Q: What does HSE06 give for K2Ba2BiSb (space group P-4m2)?
A: The ΔHf is -0.9 eV atom⁻¹.

Q: What does PBEsol give for CNVW (space group P3m1)?
A: The ΔHf is -0.7 eV atom⁻¹.

Q: What does HSE06 give for Sr4SbAs3H4 (space group Cm)?
A: The ΔHf is -0.8 eV atom⁻¹.

Q: What does PBEsol give for CrFe2Ti (space group P4/mmm)?
A: The ΔHf is -0.1 eV atom⁻¹.

Task: estimate the MACE-MPA-0 (machine-learned potential) result for TiNbCN (space group P4mm).
Answer: ΔHf -1.1 eV atom⁻¹

Task: estimate the HSE06 result for Sc4HfTiIn6 (space group I4/mmm) (remark: doubtful).
Answer: ΔHf -0.4 eV atom⁻¹

Task: estimate the PBEsol result for LaO6RuSr2 (space group R-3) (remark: not the ground state).
Answer: ΔHf -2.4 eV atom⁻¹

Q: What does LDA give for Cu2Mo (space group P6/mmm)?
A: The ΔHf is 0.2 eV atom⁻¹.

Task: estimate the HSE06 result for Mo3V (space group Fm-3m) (remark: doubtful: it includes the strain energy of another functional's geometry).
Answer: ΔHf -0.1 eV atom⁻¹

Q: What does r2SCAN give for Al4AsIn3P6 (space group R3m)?
A: The ΔHf is -0.6 eV atom⁻¹.

Task: estimate the PET-OMAD-S (machine-learned potential) result for As2Ga5N2P (space group R3m).
Answer: ΔHf -0.2 eV atom⁻¹

Task: estimate the PBEsol result for Ba2PtAu (space group Amm2).
Answer: ΔHf -0.7 eV atom⁻¹

Q: What does PET-OMat-S (machine-learned potential) give for Hg2Mg2Se3Te (space group P-4m2)?
A: The ΔHf is -0.7 eV atom⁻¹.

Q: What does LDA give for AuPt5 (space group P-62m) (remark: doubtful: it includes the strain energy of another functional's geometry)?
A: The ΔHf is 0.1 eV atom⁻¹.

Task: estimate the r2SCAN result for AlFeRu2 (space group R-3m).
Answer: ΔHf -0.4 eV atom⁻¹

Q: What does RPA@r2SCAN give for IrC2 (space group Immm)?
A: The ΔHf is 1.1 eV atom⁻¹.

Q: What does HSE06 give for Ag2HgSiOTe3 (space group Cm)?
A: The ΔHf is -0.4 eV atom⁻¹.

Q: What does r2SCAN give for HfZrN2 (space group P63/mmc)?
A: The ΔHf is -2.0 eV atom⁻¹.

Q: What does rSCAN give for MgCuPd2 (space group P4/mmm) (remark: doubtful: it includes the strain energy of another functional's geometry)?
A: The ΔHf is -0.5 eV atom⁻¹.

Q: What does PET-OMat-S (machine-learned potential) give for LaNi2Si (space group R-3m)?
A: The ΔHf is -0.7 eV atom⁻¹.

Q: What does r2SCAN give for Ge3Si2Sn (space group Imm2)?
A: The ΔHf is 0.0 eV atom⁻¹.

Task: estimate the PET-OMAD-S (machine-learned potential) result for Ag7Cu (space group Fmmm).
Answer: ΔHf 0.0 eV atom⁻¹

Q: What does PBEsol give for GaNb4Si (space group I422)?
A: The ΔHf is -0.5 eV atom⁻¹.

Task: estimate the r2SCAN result for AsBi3Mg2 (space group C2).
Answer: ΔHf -0.2 eV atom⁻¹